{"formula": "monoclinic HfO2", "case": "Si_Hf–La_Hf complex, C1-symmetric defect with net charge -1", "xc": "PBEsol at r2SCAN's lattice", "remark": "the structure may be metastable in r2SCAN", "average Si–O bond length over 3 bonds to the defect Si [angstrom]": 1.666}